Simulation summary

1. RbBaSb [Pnma]: DFT (r2SCAN) density ρ 4.36 g/cm³, energy above the lowest-energy combination of other phases 81 meV per atom, cohesive energy per atom 2.70 eV/atom
2. tetragonal Al2GeMo2Si [No. 99]: DFT (r2SCAN) density ρ 6.51 g/cm³, cohesive energy per atom 4.73 eV/atom, Fermi-level density of states 0.587 per eV per atom
3. hexagonal Al3B8V [No. 191]: DFT (r2SCAN) density ρ 3.65 g/cm³, energy above the lowest-energy combination of other phases 33 meV per atom, cohesive energy per atom 5.61 eV/atom, Fermi-level density of states 0.17 per eV per atom
4. triclinic RuTe4W2 [No. 2]: r²SCAN+rVV10 density ρ 9.21 g/cm³, energy above the lowest-energy combination of other phases 17 meV per atom, cohesive energy per atom 5.00 eV/atom
5. monoclinic Cu2NbO11Ta3 [No. 9]: DFT (r2SCAN) density ρ 7.44 g/cm³, energy above the lowest-energy combination of other phases 36 meV per atom, cohesive energy per atom 6.64 eV/atom
6. rhombohedral S4SnY2 [No. 166]: DFT (r2SCAN) density ρ 3.87 g/cm³, energy above the lowest-energy combination of other phases 124 meV per atom, cohesive energy per atom 5.07 eV/atom
7. tetragonal HgPt4Zn3 [No. 129]: DFT (r2SCAN) density ρ 16.01 g/cm³, energy above the lowest-energy combination of other phases 53 meV per atom, cohesive energy per atom 3.88 eV/atom, Fermi-level density of states 0.27 per eV per atom
8. rhombohedral CaI6K4 [No. 167]: r²SCAN+rVV10 density ρ 3.49 g/cm³, energy above the lowest-energy combination of other phases 14 meV per atom, cohesive energy per atom 3.06 eV/atom
9. monoclinic FeTaTe3 [No. 11]: r²SCAN+rVV10 density ρ 7.69 g/cm³, energy above the lowest-energy combination of other phases -9 meV per atom, cohesive energy per atom 4.46 eV/atom
10. monoclinic AlN3OSi2 [No. 11]: DFT (r2SCAN) density ρ 3.11 g/cm³, energy above the lowest-energy combination of other phases 68 meV per atom, cohesive energy per atom 6.03 eV/atom; vs experiment: AlN3OSi2 (β, P63/m): density 3.123 g/cm³ (calculated from lattice parameters)
11. orthorhombic AlAuDy [No. 62]: DFT (r2SCAN) density ρ 10.40 g/cm³, energy above the lowest-energy combination of other phases -52 meV per atom, Fermi-level density of states 0.50 per eV per atom
12. triclinic CuO3Pd [No. 2]: r²SCAN+U density ρ 6.87 g/cm³, energy above the lowest-energy combination of other phases 28 meV per atom
13. rhombohedral C2MnNiO6 [No. 148]: r²SCAN+U density ρ 4.02 g/cm³, energy above the lowest-energy combination of other phases 1 meV per atom
14. trigonal KLi4Na3O8 [No. 164]: DFT (r2SCAN) density ρ 2.57 g/cm³, cohesive energy per atom 3.44 eV/atom
15. tetragonal Be2Fe3Si3 [No. 123]: DFT (PBEsol) density ρ 5.77 g/cm³, energy above the lowest-energy combination of other phases 50 meV per atom, Fermi-level density of states 0.19 per eV per atom
16. monoclinic BBe18CuSe20 [No. 3]: hybrid DFT (HSE06) density ρ 4.42 g/cm³, energy above the lowest-energy combination of other phases 23 meV per atom
17. Mg2InB2 [R-3m]: r²SCAN+rVV10 density ρ 4.28 g/cm³, energy above the lowest-energy combination of other phases 32 meV per atom, cohesive energy per atom 3.91 eV/atom, Fermi-level density of states 0.23 per eV per atom
18. tetragonal IrPtSi [No. 129]: DFT (r2SCAN) density ρ 15.32 g/cm³, energy above the lowest-energy combination of other phases -64 meV per atom, cohesive energy per atom 6.56 eV/atom, Fermi-level density of states 0.30 per eV per atom
19. tetragonal cobalt(II) telluride [No. 129]: DFT (r2SCAN) density ρ 6.72 g/cm³, energy above the lowest-energy combination of other phases 118 meV per atom, cohesive energy per atom 3.51 eV/atom, Fermi-level density of states 0.73 per eV per atom; vs experiment: CoTe (B8, P63/mmc): density 8.77 g/cm³
20. LiZnTiWO6 [R3]: r²SCAN+rVV10 density ρ 6.40 g/cm³, energy above the lowest-energy combination of other phases 86 meV per atom, cohesive energy per atom 5.83 eV/atom
21. cubic As3Sc4 [No. 220]: DFT (r2SCAN) density ρ 4.91 g/cm³, energy above the lowest-energy combination of other phases 46 meV per atom, cohesive energy per atom 4.89 eV/atom, Fermi-level density of states 0.64 per eV per atom
22. monoclinic As2LiO6 [No. 12]: r²SCAN+rVV10 density ρ 4.80 g/cm³, energy above the lowest-energy combination of other phases 127 meV per atom, cohesive energy per atom 4.11 eV/atom
23. NbAl6 [R-3]: DFT (r2SCAN) density ρ 3.73 g/cm³, energy above the lowest-energy combination of other phases 162 meV per atom, cohesive energy per atom 4.11 eV/atom, Fermi-level density of states 0.55 per eV per atom
24. orthorhombic CsF5Xe [No. 62]: r²SCAN+rVV10 density ρ 4.66 g/cm³, energy above the lowest-energy combination of other phases -34 meV per atom, cohesive energy per atom 2.25 eV/atom